O1-nickel dioxide, $\mathrm{Zn_{Ni}}$, 5.56% Zn-doped by r2SCAN+D3(BJ) → net spin moment of the cell 2 μB, largest spin moment on one atom 0.287 μB
IrScLu$_5$O$_{12}$ (#1) by DFT-HSE06 → volume 12.6 Å³ per atom
Cu$_2$BaTe$_2$ (#62), $\mathrm{Sb_{Te}}$ (site 1 of 2), 1 of 16 replaced by DFT-r2SCAN → lattice constant a 10.14 Å, lattice constant b 4.434 Å, lattice constant c 11.50 Å, mean distance from the doped site to its 4 nearest neighbours 2.575 Å, change in volume per atom -0.063 %
Cu$_4$Co$_3$Sc$_2$ (#69) by PBEsol+DMFT → largest lasting moment of a d shell in the paramagnet 0.621 μB, largest instantaneous moment of a d shell 1.509 μB, mass enhancement of the quasiparticles 1.993
(110) B$_2$CS surface (#122), 5.8 Å thick layer by r2SCAN+rVV10 → calculated smallest direct gap 1.639 eV
Pt$_2$LaSi$_2$ (#69) by SevenNet-l3i5 (machine-learned potential) → bulk modulus 132 GPa
(110) ZnCaBaAs$_2$ surface (#36), 16.7 Å thick layer by PBEsol+U (remark: doubtful: it includes the strain energy of another functional's geometry) → surface energy 0.91 J/m²
(010) YHOSe surface (#11), 13.8 Å thick layer by DFT-HSE06 → ionization potential 5.35 eV
(110) Al$_5$CoIr$_4$ surface (#123), 8.4 Å thick layer by DFT-r2SCAN (remark: doubtful) → largest spin moment on one atom 1.213 μB
zero-dimensional perovskite tetracesium lead hexabromide (#167), $\mathrm{Bi_{Pb}}$, 1 of 4 replaced by PET-OMat-S (machine-learned potential) → substitution energy 1.35 eV
Sc2Nb3Ge3 (Amm2) by DFT-r2SCAN → density of states within about 0.4 eV of the Fermi level 0.495 states/eV per atom
Li$_4$OBr$_2$ (#139), $\mathrm{Zn_{Li}}$ (10-fold site), 1 of 36 replaced by r2SCAN+D3(BJ) → net spin moment of the cell 1 μB, largest spin moment on one atom 0.193 μB
ZrTiSe4 (C2/m) by r2SCAN+D3(BJ) (remark: doubtful: the average over energy may be far from the value at the Fermi level itself, and can even change the other way) → density of states within about 0.4 eV of the Fermi level 0.177 states/eV per atom
Ti$_8$C$_4$N$_3$O (#166) by OFR2 → density of states within about 0.4 eV of the Fermi level 0.339 states/eV per atom
Y8P3S4 (C2/m), neutral Y vacancy (next to 2 P and 3 S), 30-atom cell by HSE12s → density of states within about 0.4 eV of the Fermi level 0.300 states/eV per atom
Rh$_2$CrSe$_4$ (#2), $\mathrm{Ir_{Rh}}$, 1 of 8 replaced by PBEsol+DMFT → largest lasting moment of a d shell in the paramagnet 3.781 μB, largest instantaneous moment of a d shell 3.945 μB